Simulation summary

A defect pair of an O atom occupying a N lattice site and an Al monovacancy (ON–VAl) in wurtzite AlN (charge -1, spin 1/2, about C1 symmetry, nucleus: N with 3 Al at 1.86 to 1.88 Å, with the most spin) was studied in hybrid DFT (HSE06), where its smallest-magnitude principal value of the ¹⁴N hyperfine tensor equals -7.19 MHz, its nitrogen-14 hyperfine interaction tensor eigenvalue with the middle absolute value equals -7.28 MHz, its largest-magnitude principal component of the nitrogen-14 hyperfine interaction equals 103 MHz and its core-polarization contribution to the ¹⁴N isotropic hyperfine coupling constant equals -36.3 MHz.
Within RPBE, a Ni atom occupying an Al lattice site (NiAl) in tetragonal Al3Nb [I4/mmm] (Al(4d) site in the D0_22 phase) (remark: not checked against measurements) is found to have a relative formation energy of Ni (most stable site = 0) under extreme Al-rich conditions, at which a native defect forms at no energy cost of 1.56 eV, a relative formation energy of Ni (most stable site = 0) under extreme Nb-rich conditions, at which a native defect forms at no energy cost of 0.00 eV and a formation energy relative to the most stable Ni site, at the midpoint of the chemical potential range of 0.00 eV.
Within a collision-limit estimate on ωB97M(2)//PBE0-D3(BJ), the gas-phase reaction AsCl3 → AsCl2 + Cl (remark: not checked against measurements) is found to have a log10 of the upper limit to the high-pressure-limit rate constant (s⁻¹) at 200 °C of -16.8, a log10 of the upper limit to the high-pressure-limit rate constant (s⁻¹) at 300 °C of -10.9 and a log10 of the upper limit to the high-pressure-limit rate constant (s⁻¹) at 400 °C of -6.8.
Within DFT (r2SCAN), a Zn atom (bonded to 4 O at 1.94 to 2.06 Å) in amorphous In-Ga-Zn-O (In:Ga:Zn = 4:2:3) (quenched structure 3, no defects) (remark: such values missed their lab check; a learned potential made the glass) is found to have a zinc-67 quadrupolar coupling C_Q of 27.7 MHz and a quadrupolar asymmetry parameter ηQ of 0.43.
Within DFT-PBEsol, B segregated at the Σ9 (114)[1-10] symmetric tilt grain boundary in bcc W (A = 0.85 nm² per solute) (remark: only its sign in r2SCAN was checked against measurements) is found to have a ΔW_sep per solute atom (Rice-Wang), as-cleaved solute site, negative for embrittlement of 0.58 eV.
Within r2SCAN+SOC + Boltzmann transport with a constant mean free path, BaCu2Ga [R-3m] (r2SCAN structure) (remark: the same calculation in r2SCAN missed its lab check; so anisotropic that a polycrystal's value can lie far from the mean) is found to have a Hall carrier concentration nH at 295 K (from the magnitude of the mean RH) of 3.85 ×10²² cm⁻³ and a Hall mobility at 295 K divided by the mean free path in nm of 1.12 cm²/Vs.
Within DFT (r2SCAN), tetragonal ZrO2 (P42/nmc) (polar-phase (101) in-plane lattice, ε∥ = +3%, this phase in its lowest-energy epitaxial orientation) (remark: not checked against measurements; the tetragonal cell is distorted, and is tetragonal only on average) is found to have a ⟨ε∞⟩ of 4.97.
ferroelectric Pca21-phase ZrO2 with uncompensated V_O (3.12% of O sites) ((111) film, ε_biaxial = 0%, Zr32O62 per cell, monodomain, long axis ∥ x_1, P (vs. fluorite) along +x_3) was studied in DFT (r2SCAN) (remark: not checked against measurements), where its elastic modulus C44 equals 85 GPa, its elastic modulus C55 equals 85 GPa and its elastic modulus C66 equals 122 GPa.
defect complex of an oxygen vacancy and an added fluorine atom near the a-HfO2/a-InGa3Zn2O8 heterointerface (0.2 Å deep in a-HfO2, measured from interface 1) was studied in HISS (remark: one site in one model; shallow levels aren't counted), where its Fermi-level-independent charge state in the band gap of amorphous InGa3Zn2O8 equals 1 e.
Within detailed balance with unit sticking on optB88-vdW//rev-vdW-DF2, TiCpCl3 adsorbed on Al-terminated γ-TiAl(110) (remark: the same calculation in rev-vdW-DF2 missed its lab check on binding energies) is found to have a log10 k_des(200 °C) in s⁻¹ of 5.9, a log10 k_des(300 °C) in s⁻¹ of 7.8 and a log10 k_des(400 °C) in s⁻¹ of 9.0.
Within r2SCAN+rVV10, a free-standing (110) film of 4 cation layers cut from rutile (P42/mnm) GeO2 (2×1 cell, with 2 × (O replaced by NH) on each face per 36 Å² cell) (remark: not checked against measurements; sensitive to the arrangement of H; the k-mesh can miss a band edge) is found to have a χ (bulk CBM, two-surface average) of 3.96 eV.
Within rev-vdW-DF2, the reaction C2H2* → 2 CH* on Ir(111) (remark: this method missed its lab check) is found to have a reaction barrier measured from the adsorbed reactant of 0.63 eV and a transition-state energy relative to the gas-phase reactant of -2.43 eV.